Computed values

[HSE] NiC4N2H8O4 in C2/m, no. 12, freestanding sheet, thickness of 2 layers: direction-averaged hole mass m_h (harmonic mean) = 0.949 m0, maximum site-projected spin moment = 1.734 μ_B
[SevenNet-l3i5 (machine-learned potential)] Hf8Ti4Os3Ru in I4/mmm, no. 139: mean atomic volume = 18 Å³ per atom
[rev-vdW-DF2] Ag2CrBr6 in R-3, no. 148, freestanding sheet, 1 monolayer (remark: doubtful: the smearing may have much effect on the result): magnetization M = 0.2 μ_B/atom
[GGA-PBEsol] BaAuSn(11-20) slab in P-6m2, no. 187, 12.2 Å thick: calculated bandgap = 0.0 eV
[HSEsol] Ti3Ag2Al in P4/mmm, no. 123: near-E_F spin polarization = 9.23 %, maximum site-projected spin moment = 0.993 μ_B
[GGA-PBEsol] L10 FeNi(110) slab in P4/mmm, no. 123, 3.5 Å thick: work function Φ = 4.7 eV
[r2SCAN+rVV10] MnTe2 in P-3m1, Ga substituting for Mn, 1 in 9: a-axis lattice constant = 3.926 Å, unit-cell edge length c = 5.939 Å, average distance from the dopant site to its 6 nearest neighbors = 2.785 Å, ΔV_atom/V_atom = 0.611 %
[HSE] Na2PbMnCl6 in R3, no. 146, Sb(Mn), 1-in-4 replacement: total magnetic moment per cell = 16 μ_B, maximum site-projected spin moment = 4.636 μ_B